ScPd8Te2 in Immm | r2SCAN meta-GGA | nearest-neighbour Pd–Te distance: 2.67 Å | nearest-neighbour Sc–Pd distance: 2.76 Å
monoclinic ErCu(TeO3)2Cl in P2_1/c | r2SCAN+U | ⟨V_Bader⟩(Er): 12.3 Å3 | ⟨V_Bader⟩(Cu): 10.7 Å3 | ⟨V_Bader⟩(Te): 20.4 Å3 | ⟨V_Bader⟩(Cl): 32.0 Å3 | ⟨V_Bader⟩(O): 14.0 Å3
orthorhombic ScRhSb in Pnma | r2SCAN meta-GGA | intraband plasma frequency: 3.37 eV | rms Fermi velocity ⟨v_F²⟩^(1/2): 4.44 ×10⁵ m/s | ρ·λ: 20.0 ×10⁻¹⁶ Ω m² | minimum plasma energy ħω_p: 2.54 eV | ω_p,max: 4.23 eV | product of resistivity and electron mean free path along the most favourable axis: 12.6 ×10⁻¹⁶ Ω m²
rhombohedral Rb4Ac3PuO8 in R-3m | r2SCAN meta-GGA | volume per atom: 20.7 Å^3/atom
orthorhombic Ca2Ag3Zn4 in Fmmm | r2SCAN meta-GGA | volume per atom: 19.8 Å^3/atom
AlSBr in C2/m | r2SCAN+rVV10 shifted to the HSE06 gap | energy at which direct absorption first reaches 1 per micrometre: 5.00 eV | calculated energy difference ΔE (absorption onset minus band gap): 0.72 eV | energy at which direct absorption first reaches 10 per micrometre: 5.76 eV | direct optical absorption coefficient α at λ = 589 nm: 0.00 per μm | ideal solar cell efficiency η (thickness L = 0.5 μm, direct absorption): 0.0 %
rhombohedral ordered MgSe0.75S0.25 in R3m | r2SCAN+rVV10 | DOS effective mass m_d* of the conduction band: 0.23 m0 | conduction-band effective DOS at 300 K: 2.8e+18 per cm³ | energy of the next conduction band above the lowest one: 1.29 eV | m_h: 2.0 m0 | m_h* (DOS): 3.8 m0 | 300 K effective density of valence-band states N_V: 1.9e+20 per cm³
Ag5Au3S4 in P1 | r2SCAN meta-GGA | G: 9.0 GPa | Young's modulus E: 25.6 GPa | negative ratio of transverse to axial strain: 0.42 | calculated density: 8.30 g/cc | inverse volume compressibility: 44.6 GPa | elastic anisotropy index Aᵁ: 4.6